Formula & Case & Method & Remark & Molecular adsorption energy (negative if bound) [eV] \\
\hline
bare TiN(100) & H2 adsorbed on a full inhibitor layer of (dimethylamino)dimethyl(octyl)silane (bound by SiMe2(nOct)(NMe2) → SiC12H28N* + ½ H2; 1.1 per nm²), 1.78 nm² cell & rev-vdW-DF2//r²SCAN+rVV10 & r2SCAN+rVV10 missed its lab check on layers' densities and losses; the reference surface relaxed to a lower form & -0.02 \\
α-cristobalite SiO2(101) with 4.9 OCH3 per nm² & tricarbonyl(trimethylenemethane)ruthenium adsorbed, 1.63 nm² cell & HSE06-D3(BJ)//r²SCAN+rVV10 & not checked against measurements & -0.52 \\
amorphous HfO$_2$ slab terminated by 6.7 F per nm² & tricarbonyl(trimethylenemethane)ruthenium adsorbed on a full inhibitor layer of butanethiol (bound by BuSH + F* → C4H9S* + HF; 4.2 per nm²), less one molecule per cell,, 1.19 nm² periodic slab model & ωB97M-V//r²SCAN+rVV10 & not checked against measurements; one patch of a glass that a learned potential made; the slab has a lower form & -0.85 \\
bare copper(111) & HfCl4 adsorbed on a full inhibitor layer of 1,2-ethanedithiol (bound by ethanedithiol → C2H5S2* + ½ H2; 6.1 per nm²), less one molecule per cell,, 1.48 nm² periodic slab model & optB88-vdW//r²SCAN+rVV10 & not checked against measurements; the reference layer relaxed to a lower form & -1.27 \\
bare W(110) & tris(methylcyclopentadienyl)yttrium adsorbed, 1.13 nm² cell & optB88-vdW//r²SCAN+rVV10 & not checked against measurements; crowded by its periodic images; the adsorbed molecule has a nearly broken bond & -3.17 \\
bare Ru(10-10) & bis(ethylcyclopentadienyl)ruthenium adsorbed on a full inhibitor layer of (dimethylamino)trimethylsilane (bound by SiMe3(NMe2) → SiC5H14N* + ½ H2; 2.2 per nm²), 0.92 nm² cell & rev-vdW-DF2//r²SCAN+rVV10 & not checked against measurements; its electronic state is in doubt; r2SCAN+rVV10's magnetism here may be an artefact & -0.97 \\